DFT results

Within transition-state theory on r²SCAN+rVV10, the reaction [C2H5O]* + Ru(tmm)(CO)3 → [C2H5O]Ru(tmm)(CO)2* + CO (Ru(tmm)(CO)3 = tricarbonyl(trimethylenemethane)ruthenium) at a full inhibitor layer of ethanol (bound by EtOH → C2H5O* + ½ H2; 6.7 per nm²) on bare W(110) (1.48 nm² cell, gas at 10 Pa) (remark: not checked against measurements; from a constrained structure, not a true saddle; with estimated vibrations) is found to have a log₁₀ of the Arrhenius prefactor for the surface reaction starting from the adsorbed state, in s⁻¹, at 250 °C of 9.8 and a log10(k/s⁻¹) from the adsorbed state at 250 °C of -40.2.
The reaction Ru(EtCp)2 → Ru(EtCp)* + EtCp* (Ru(EtCp)2 = bis(ethylcyclopentadienyl)ruthenium) at a full inhibitor layer of trichloro(propyl)silane (bound by Si(nPr)Cl3 → SiC3H7Cl2* + Cl*; 2.0 per nm²), less one molecule per cell, on bare Cu(111) slab (10 Pa gas pressure, 1.48 nm² cell) was studied in transition-state theory on r²SCAN+rVV10 (remark: not checked against measurements; an unconfirmed saddle; the inhibitors move aside, over an unknown barrier; with estimated vibrations), where its log₁₀ of the Arrhenius prefactor for the surface reaction starting from the adsorbed state, in s⁻¹, at 250 °C equals 13.9 and its log10(k/s⁻¹) from the adsorbed state at 250 °C equals 3.6.
Within transition-state theory on r²SCAN+rVV10, the reaction Hf(OtBu)4 → Hf(OtBu)3* + OtBu* (Hf(OtBu)4 = tetrakis(tert-butoxo)hafnium) on amorphous WO₃ with 4.1 OH/nm² (model of the native oxide on W) (10 Pa gas pressure, 1.46 nm² cell) (remark: this method missed its lab check on sticking probabilities; a higher saddle may lie on the way; one patch of a glass that a learned potential made; with estimated vibrations) is found to have a log₁₀ of the Arrhenius prefactor for the surface reaction starting from the adsorbed state, in s⁻¹, at 250 °C of 11.5 and a log10(k/s⁻¹) from the adsorbed state at 250 °C of 10.6.
Within transition-state theory on r²SCAN+rVV10, the reaction CF3C2H4SH → C3H4F3S* + H* (by S-H scission, opening one of the surface's Si-N bonds) on NH₂/NH-terminated amorphous Si₃N₄ (4.3 NH₂/nm², 4.3 NH/nm²) (10 Pa gas pressure, 1.16 nm² cell) (remark: this method missed its lab check on sticking probabilities; its edge-sharing tetrahedra may be unusually reactive; one patch of a glass that a learned potential made; the slab has a lower form; with estimated vibrations) is found to have a log₁₀ of the Arrhenius prefactor for the surface reaction starting from the adsorbed state, in s⁻¹, at 250 °C of 11.7 and a log10(k/s⁻¹) from the adsorbed state at 250 °C of 5.2.
Within transition-state theory on r²SCAN+rVV10, the reaction MoO2Cl2 → MoO2Cl* + Cl* at a full inhibitor layer of ethanol (bound by EtOH → C2H5O* + ½ H2; 4.2 per nm²) on bare Pt(111) slab (10 Pa gas pressure, 1.67 nm² cell) (remark: not checked against measurements; from a constrained structure, not a true saddle; the inhibitors move aside, over an unknown barrier; the reference layer relaxed to a lower form; the top may be a constrained point on the way into the layer; with estimated vibrations) is found to have a log₁₀ of the Arrhenius prefactor for the surface reaction starting from the adsorbed state, in s⁻¹, at 400 °C of 13.6 and a log10(k/s⁻¹) from the adsorbed state at 400 °C of 8.9.
Within transition-state theory on r²SCAN+rVV10, the reaction O-[C6H15Si]* + Ru(EtCp)2 → O-Ru(EtCp)* + [C6H15Si]EtCp (Ru(EtCp)2 = bis(ethylcyclopentadienyl)ruthenium) at a full inhibitor layer of butyl(dimethylamino)dimethylsilane (bound by SiMe2(nBu)(NMe2) + H* → SiC6H15* + C2H7N; 0.7 per nm²) on methylated a-SiO₂ representing SiOCH, with surface densities of 2.8 nm⁻² for Si-CH₃ and 1.4 nm⁻² for OH (10 Pa gas pressure, 1.45 nm² cell) (remark: not checked against measurements; a higher saddle may lie on the way; from a constrained structure, not a true saddle; one patch of a glass that a learned potential made; the slab may have a lower form; with estimated vibrations) is found to have a log₁₀ of the Arrhenius prefactor for the surface reaction starting from the adsorbed state, in s⁻¹, at 250 °C of 13.2 and a log10(k/s⁻¹) from the adsorbed state at 250 °C of -22.4.
The reaction Hf(NMe2)4 → C8H23HfN4* + H* (by C-H scission; Hf(NMe2)4 = tetrakis(dimethylamido)hafnium) at a full inhibitor layer of butylphosphonic acid (bound by BuPO3H2 → PC4H10O3* + ½ H2; 5.9 per nm²) on bare Mo(110) slab (10 Pa gas pressure, 1.54 nm² cell) was studied in transition-state theory on r²SCAN+rVV10 (remark: not checked against measurements; a surface atom is drawn up, over an unknown barrier; from a constrained structure, not a true saddle; its electronic state is in doubt; the inhibitors move aside, over an unknown barrier; with estimated vibrations), where its log₁₀ of the Arrhenius prefactor for the surface reaction starting from the adsorbed state, in s⁻¹, at 250 °C equals 9.1 and its log10(k/s⁻¹) from the adsorbed state at 250 °C equals -82.6.
The reaction HfCp(NMe2)3 → Hf(C5H5)(NMe2)2* + NMe2* (HfCp(NMe2)3 = (cyclopentadienyl)tris(dimethylamido)hafnium) at a full inhibitor layer of 3-hexyne (bound by hexyne → C6H9* + ½ H2; 3.2 per nm²), less one molecule per cell, on bare Ru(0001) slab (10 Pa gas pressure, 1.57 nm² cell) was studied in transition-state theory on r²SCAN+rVV10 (remark: not checked against measurements; with estimated vibrations), where its log₁₀ of the Arrhenius prefactor for the surface reaction starting from the adsorbed state, in s⁻¹, at 250 °C equals 8.4 and its log10(k/s⁻¹) from the adsorbed state at 250 °C equals -15.0.
Within transition-state theory on r²SCAN+rVV10, the reaction HfCl4 → HfCl3* + Cl* at a full inhibitor layer of butanethiol (bound by BuSH → C4H9S* + H*; 4.4 per nm²), less one molecule per cell, on NiSi(010) without adsorbates, in the Pnma convention that takes b as the shortest axis (10 Pa gas pressure, 1.13 nm² cell) (remark: not checked against measurements; a higher saddle may lie on the way; other bonds change too; the reference layer relaxed to a lower form; the slab has a lower form; with estimated vibrations) is found to have a log₁₀ of the Arrhenius prefactor for the surface reaction starting from the adsorbed state, in s⁻¹, at 250 °C of 13.1 and a log10(k/s⁻¹) from the adsorbed state at 250 °C of 3.8.
Within transition-state theory on r²SCAN+rVV10, the reaction MoO2Cl2 → MoOCl* + O* + Cl* (in which further bonds part too, opening one of the surface's Si-Si bonds, with one of its O inserted into a bond of the surface) on Cl-passivated Si(100)-2×1 with each dimer atom bonded to one Cl (10 Pa gas pressure, 1.18 nm² cell) (remark: this method missed its lab check on sticking probabilities; a lower path may exist; a structure isn't fully relaxed; its electronic state is in doubt; other bonds change too; the saddle may be that of another motion; with estimated vibrations) is found to have a log₁₀ of the Arrhenius prefactor for the surface reaction starting from the adsorbed state, in s⁻¹, at 250 °C of 10.9 and a log10(k/s⁻¹) from the adsorbed state at 250 °C of -2.5.
The reaction O-[C4H12NSi]* + MoCl5 → O-MoCl4* + [C4H12NSi]Cl at a full inhibitor layer of bis(dimethylamino)dimethylsilane (bound by SiMe2(NMe2)2 + H* → SiC4H12N* + C2H7N; 1.8 per nm²), less one molecule per cell, on a-Al₂O₃ (7.2 OH/nm²) (10 Pa gas pressure, 1.11 nm² cell) was studied in transition-state theory on r²SCAN+rVV10 (remark: not checked against measurements; an unconfirmed saddle; one patch of a glass that a learned potential made; other bonds change too; the slab has a lower form; with estimated vibrations), where its log₁₀ of the Arrhenius prefactor for the surface reaction starting from the adsorbed state, in s⁻¹, at 400 °C equals 13.2 and its log10(k/s⁻¹) from the adsorbed state at 400 °C equals 6.2.
The reaction MoCl5 → MoCl4* + Cl* at a full inhibitor layer of acetic acid (bound by AcOH + OH* → C2H3O2* + H2O; 4.1 per nm²), less one molecule per cell, on a-TiO₂ (4.1 OH/nm²) (10 Pa gas pressure, 1.46 nm² cell) was studied in transition-state theory on r²SCAN+rVV10 (remark: not checked against measurements; one patch of a glass that a learned potential made; with estimated vibrations), where its log₁₀ of the Arrhenius prefactor for the surface reaction starting from the adsorbed state, in s⁻¹, at 400 °C equals 13.2 and its log10(k/s⁻¹) from the adsorbed state at 400 °C equals 6.3.
Within transition-state theory on r²SCAN+rVV10, the reaction Mo(MeCp)(CO)2(NO) → Mo(MeCp)(CO)2* + NO* (Mo(MeCp)(CO)2(NO) = dicarbonyl(methylcyclopentadienyl)(nitrosyl)molybdenum) on bare C54-phase TiSi₂(001) (10 Pa gas pressure, 1.57 nm² cell) (remark: this method missed its lab check on sticking probabilities; from a constrained structure, not a true saddle; the adsorbed molecule has a nearly broken bond; the slab has a lower form; with estimated vibrations) is found to have a log₁₀ of the Arrhenius prefactor for the surface reaction starting from the adsorbed state, in s⁻¹, at 250 °C of 12.9 and a log10(k/s⁻¹) from the adsorbed state at 250 °C of 10.1.
Within transition-state theory on r²SCAN+rVV10, the reaction O-[C3H9Si]* + Ru(EtCp)2 → O-Ru(EtCp)* + [C3H9Si]EtCp (Ru(EtCp)2 = bis(ethylcyclopentadienyl)ruthenium) at a full inhibitor layer of (dimethylamino)trimethylsilane (bound by SiMe3(NMe2) + H* → SiC3H9* + C2H7N; 3.0 per nm²) on hydroxylated m-ZrO₂(-111) with 4.5 bridging OH/nm² (10 Pa gas pressure, 1.33 nm² cell) (remark: not checked against measurements; from a constrained structure, not a true saddle; with estimated vibrations) is found to have a log₁₀ of the Arrhenius prefactor for the surface reaction starting from the adsorbed state, in s⁻¹, at 250 °C of 12.5 and a log10(k/s⁻¹) from the adsorbed state at 250 °C of -48.8.
The reaction Hf(NMe2)4 → Hf(NMe2)3* + NMe2* (Hf(NMe2)4 = tetrakis(dimethylamido)hafnium) at a full inhibitor layer of aniline (bound by aniline + OH* → C6H6N* + H2O; 4.2 per nm²) on Cu₂O(100) with bridging OH at an areal density of 5.6/nm², standing in for copper's native oxide (10 Pa gas pressure, 1.43 nm² cell) was studied in transition-state theory on r²SCAN+rVV10 (remark: not checked against measurements; from a constrained structure, not a true saddle; with estimated vibrations), where its log₁₀ of the Arrhenius prefactor for the surface reaction starting from the adsorbed state, in s⁻¹, at 250 °C equals 9.9 and its log10(k/s⁻¹) from the adsorbed state at 250 °C equals -38.4.
The reaction O-H* + Hf(NMe2)4 → O-Hf(NMe2)3* + HNMe2 (Hf(NMe2)4 = tetrakis(dimethylamido)hafnium) at a full inhibitor layer of 1,2,4-triazole (bound by triazole + OH* → C2H2N3* + H2O; 4.2 per nm²) on a-HfO₂ (6.7 OH/nm²) (10 Pa gas pressure, 1.19 nm² cell) was studied in transition-state theory on r²SCAN+rVV10 (remark: not checked against measurements; one patch of a glass that a learned potential made; with estimated vibrations), where its log₁₀ of the Arrhenius prefactor for the surface reaction starting from the adsorbed state, in s⁻¹, at 250 °C equals 12.9 and its log10(k/s⁻¹) from the adsorbed state at 250 °C equals 0.1.
Within transition-state theory on r²SCAN+rVV10, the reaction MoO2Cl2 → MoO2Cl2* (between the inhibitors) at a full inhibitor layer of butyltrihydroxysilane (bound by Si(nBu)(OH)3 → SiC4H11O3* + ½ H2; 5.6 per nm²), less one molecule per cell, on clean (100) surface of TiN (10 Pa gas pressure, 1.78 nm² cell) (remark: not checked against measurements; from a constrained structure, not a true saddle; the top may be a constrained point on the way into the layer; with estimated vibrations) is found to have a log₁₀ of the Arrhenius prefactor for the surface reaction starting from the adsorbed state, in s⁻¹, at 400 °C of 14.8 and a log10(k/s⁻¹) from the adsorbed state at 400 °C of 9.3.
The reaction [C5H7O2]* + Hf(NMe2)4 → NMe2* + [C5H7O2]Hf(NMe2)3* (Hf(NMe2)4 = tetrakis(dimethylamido)hafnium) at a full inhibitor layer of acetylacetone (enol) (bound by Hacac + OH* → C5H7O2* + H2O; 2.8 per nm²) on wurtzite CoO(0001) with 5.7 bridging OH per nm² (a model of cobalt's native oxide) (1.40 nm² cell, gas at 10 Pa) was studied in transition-state theory on r²SCAN+rVV10 (remark: not checked against measurements; a higher saddle may lie on the way; an unconfirmed saddle; other bonds change too; with estimated vibrations), where its log₁₀ of the Arrhenius prefactor for the surface reaction starting from the adsorbed state, in s⁻¹, at 250 °C equals 9.9 and its log10(k/s⁻¹) from the adsorbed state at 250 °C equals -20.4.
The reaction O-H* + Ru(EtCp)(dmpd) → O-Ru(dmpd)* + EtCpH (Ru(EtCp)(dmpd) = (2,4-dimethylpentadienyl)(ethylcyclopentadienyl)ruthenium) on amorphous Ta2O5 with 4.7 OH per nm² (1.27 nm² cell, gas at 10 Pa) was studied in transition-state theory on r²SCAN+rVV10 (remark: this method missed its lab check on sticking probabilities; one patch of a glass that a learned potential made; the saddle may be that of another motion; the slab has a lower form; with estimated vibrations), where its log₁₀ of the Arrhenius prefactor for the surface reaction starting from the adsorbed state, in s⁻¹, at 250 °C equals 14.0 and its log10(k/s⁻¹) from the adsorbed state at 250 °C equals 0.3.